Formula & Space group & System & Theory & Result \\
\hline
CaCr4C4 (310) surface & I4/m, No. 87 & - & r2SCAN+rVV10 & E_vac − E_F 4.11 eV \\
AuGeTe & P-3m1, No. 164 & - & r2SCAN+rVV10 & volumetric mass density 8.94 g/cm³; energy above the convex hull of competing phases 133 meV atom⁻¹; cohesive energy 3.38 eV atom⁻¹; electronic density of states at the Fermi level N(E_F) 0.46 per eV per atom \\
CaAcIn & P63/mmc & (21-30) surface & PBEsol & E_vac − E_F 3.12 eV \\
BaSrZnS3 & Pnma, No. 62 & - & HSE06 & volume 25.4 A^3/atom \\